- Hf₃Zr₃Ge₂P [P6̄2m, hexagonal]: mBEEF calculated E_gap 0.00 eV
- TaSn2S6 [C2/m]: HSE06+D3(BJ) calculated E_gap 0.00 eV
- BiLa₂SbO₄Te₂ [Amm2, orthorhombic]: r²SCAN calculated E_gap 0.97 eV
- AlZr₄C₂Sb [P6̄m2, hexagonal]: r²SCAN+SOC calculated E_gap 0.00 eV
- K2ZrF6 [C2/c], (010) surface, 11.4 Å film: HSE06 calculated E_gap 7.94 eV
- CaRb₂Br₄ [C2/m, monoclinic]: HISS calculated E_gap 5.85 eV
- SnTaSe₄ [C2/m, monoclinic]: r²SCAN+D3(BJ)-ATM calculated E_gap 0.00 eV
- YMg₅ [R32, rhombohedral]: HSE06 calculated E_gap 0.00 eV
- CaTlTeI [R3m]: r²SCAN calculated E_gap 2.34 eV
- LaZnAs2, (100) film, about 8 Å thick (on the ordered crystal's own axes), with Cd for the outermost Zn: HSE06 calculated E_gap 0.00 eV
- WMoO₆ [P1̄, triclinic]: HSE06 calculated E_gap 2.75 eV
- Hf2TaIr [P4/mmm], (110) surface, 4.6 Å film: HSE06 calculated E_gap 0.00 eV
- Ta4Co5, (100) film, about 12 Å thick ({110} on the underlying cubic axes), with Rh for the outermost Co: rev-vdW-DF2 calculated E_gap 0.00 eV
- BaPtNiAl5 [Imm2], (100) surface, 10.3 Å film: mBEEF calculated E_gap 0.00 eV
- SnCuSb [F4̄3m, cubic]: r²SCAN+SOC calculated E_gap 0.00 eV
- YIr2P2, (100) film, about 8 Å thick (on the ordered crystal's own axes), with Co for the outermost Ir: HISS calculated E_gap 0.00 eV